First-principles data

crystal	case	functional	remark	result
otherwise Cl-covered Ge(001) with a (2×1) reconstruction	reaction SiH4(g) → SiH3* + H* (dissociative adsorption) at the two atoms of one dimer (bare Ge and bare Ge), cell cross-section 2.56 nm² parallel to the surface	RPBE//r2SCAN+rVV10	not checked against measurements	energy change on going from the separated reactants to the product -0.86 eV
clean C54-TiSi2(001)	reaction MoO2Cl2 → MoO2Cl2* (between the inhibitors) at a full inhibitor layer of pyridine (bound by pyridine → C5H4N* + H*; 3.8 per nm²), cell footprint 1.57 nm²	optB88-vdW//r2SCAN+rVV10	not checked against measurements; the slab has a lower form	ΔE_r for forming the adsorbed products from the non-interacting reactants -1.96 eV
atomic H adsorbed on Al-terminated θ-CuAl2(001) precovered with 8.2 CH3 per nm²	1.46 nm² cell	RPBE//rev-vdW-DF2	the same calculation in rev-vdW-DF2 missed its lab check on clean surfaces	reaction energy of formation from gaseous H2 0.00 eV; adsorption energy difference from the bare surface (positive if weaker) 0.03 eV
reaction cyclo[C(CH2CH3)CH2CH2CHCH]* → EtCpH* + H* on Si-terminated IrSi(011) (axes b < a < c)	EtCpH: 1-ethylcyclopentadiene	r2SCAN+rVV10//rev-vdW-DF2	not checked against measurements	Δ_rE for separately adsorbed species -0.09 eV